Ge migration by the vacancy mechanism in MoSi2 in I4/mmm (on Si's site, paired with a vacancy of Si) was studied in RPBE on r²SCAN geometries (remark: not checked against measurements; may not be converged with the cell's size), where its solute–vacancy binding energy (positive = attractive) equals 0.20 eV.